Calculated properties

Q: What does r2SCAN with half a core hole give for an O atom (neighbours Ga at 1.82 Å (which has 4 O), Zn at 1.86 Å (3 O), Zn at 1.88 Å (3 O); 3.32 Å from the defect) at an O vacancy (charge 0; the missing O was bonded to 1 In, 1 Ga and 1 Zn; nearest metals In at 1.7 Å, Ga at 1.7 Å, Zn at 2.4 Å, Ga at 3.0 Å and Zn at 3.7 Å) in InGaZnO4 in a low-density amorphous state at 4.75 g/cm³ (broadening width 1 eV, energies corrected to reproduce the experimental peak in ZnO) (remark: such values missed their lab check; a learned potential made the glass)?
A: The O K-edge absorption threshold (taken at a cross-section of 0.25 Mb) is 532.73 eV, the spectral centroid Ec of the oxygen K-edge absorption in the range 528 to 548 eV is 539.18 eV, the O K-edge NEXAFS peak position (1st of 2) is 537.0 eV and the photon energy of O K-edge absorption peak 2 of 2 is 542.9 eV.

Q: What does ωB97M-V//ωB97X-D3(BJ) give for the gas-phase protolysis WOF4 + CH3CH2OH → WO(CH3CH2O)F3 + HF (remark: this method missed its lab check on activation energies; the saddle lies below the separated products)?
A: The H(TS) − H(separated reactants) at 298 K on the singlet (S = 0) surface is -7.5 kJ/mol.

Task: estimate the optB88-vdW//rev-vdW-DF2 result for CH2N* → CH2* + N* on Pt(111) (remark: not checked against measurements).
Answer: reaction energy relative to isolated adsorbed species, without coadsorbate interactions 0.29 eV

Q: What does PBEsol ΔSCF on r2SCAN+rVV10 geometries give for a C atom (in C6H18N3Sn; bonded to 3 H and N; one of 6 alike) of the adsorbed product of the step O-H* + Sn(NMe2)4 → O-Sn(NMe2)3* + HNMe2 on a-SiO2 (4.1 OH/nm²) (adsorption density 0.69 nm⁻²) (remark: its lab check passed, but had no case like this; one small patch, and a learned potential made the glass; the surface is metastable, as it has a lower form; the product may have lower forms)?
A: The C 1s BE (vs. E_vac of the adsorbate-free surface, one-point calibration to experiment) is 291.34 eV.

Q: What does PBEsol give for the band of the antisymmetric Mo-N stretch of NH bonded to three Mo (the lower in wavenumber of 2 such; one mode per cell) at the reacting site after the step NH2* → NH* + H* (earlier: NH2 is adsorbed alone) on bare Mo(110) (1.1 nm² cell) (remark: not checked against measurements; the product may have lower forms)?
A: The infrared band strength per cell for out-of-plane polarisation is 0.0 km/mol.

Task: estimate the HSE06 result for the Vac_Ga–Si_As complex in zinc-blende AsGa (space group F-43m) (overall spin moment 0 μB when the defect charge is 0, 1 μB when it is -1) (remark: it has rearranged away from the named sites; the same atoms are lower as another defect; one charge is never the lowest (negative U); from an extrapolated curve; such values missed their lab check).
Answer: Franck–Condon energy EFC in final charge state 0, from the ground-state geometry of initial charge state -1 0.73 eV

Q: What does RPBE//r2SCAN+rVV10 give for Pd(111) slab, initially bare, with O surface coverage of 15.3 atoms per square nanometre (0.79 nm² supercell) (remark: a rebuilt layer, which a real surface needn't reach; its electronic state is in doubt; r2SCAN+rVV10 missed its lab check on level shifts; r2SCAN+rVV10's magnetism here may be an artefact)?
A: The E_vac − EF is 6.13 eV and the Δφ vs. the unmodified surface is 1.11 eV.

Task: estimate the r2SCAN on HSE06 geometries result for the Sn_Al defect in wurtzite AlN (charge 0, spin 1/2, about Cs symmetry, nucleus: Sn with 4 N at 2.10 to 2.16 Å, part of the defect and with the most spin) (remark: this charge is never the stable one).
Answer: atomic spin population (Voronoi partitioning) 0.261 electrons

Q: What does r2SCAN-D4//ωB97X-D3(BJ) give for the reactant complex of the gas-phase abstraction Ru(cymene)(chd) + OH → Ru(cyclo[C(CH(CH2)(CH3))CHCHC(CH3)CHCH])(chd) + H2O (doublet; chd: 1,3-cyclohexadiene, cymene: p-cymene) (remark: not checked against measurements)?
A: The relative enthalpy at 298 K (vs. separated reactants) is -139.6 kJ/mol.

Task: estimate the HSE06 ΔSCF on r2SCAN geometries result for an O atom (of a hydroxyl; neighbours Zn at 2.01 Å (which has 4 O), Zn at 2.03 Å (3 O), Zn at 2.06 Å (4 O); H at 0.980 Å; 0.98 Å from the defect) at interstitial H (charge -1; as a hydroxyl; nearest metals Zn at 2.4 Å, Zn at 2.5 Å, Zn at 2.5 Å, Zn at 2.6 Å and Ga at 2.8 Å) in amorphous oxide of Ga and Zn in the atomic ratio 1:5 (remark: a learned potential made the glass; metals trap two of the electrons, and in HSE06 such forms are almost never as stable as charge +1; includes a lasting rearrangement of the glass; without the cell's charged background, about 0.2 eV higher per unit of positive charge).
Answer: ΔEB(O 1s) with respect to the pristine-film O average 1.42 eV

Task: estimate the optB88-vdW//rev-vdW-DF2 result for RhF6 on CO-precovered Rh(111) (7.9 CO/nm²) (supercell area of 1.01 nm²) (remark: the same calculation in rev-vdW-DF2 missed its lab check on clean surfaces).
Answer: adsorption energy (negative values indicate binding) -3.53 eV and adsorption energy difference from the bare surface (positive if weaker) 0.77 eV

Q: What does r2SCAN ΔSCF on r2SCAN+rVV10 geometries give for an N atom (in C3H10NSi; bonded to H and Si, and to Ti of the surface) of the adsorbed product of the step SiMe3(NHSiMe3) → SiMe3* + NHSiMe3* on bare TiN (100) substrate (adsorption density 0.86 nm⁻²) (remark: its lab check passed, but had no case like this; the program warned about the relaxation's electronic state; the product may have lower forms; the hole is probably overscreened in this small cell)?
A: The N 1s BE (vs. EF, one-point calibration to experiment) is 397.28 eV, the N 1s binding energy shift relative to the substrate peak is 0.06 eV and the final-state component of the N 1s CLS (referenced to the substrate line) is 1.19 eV.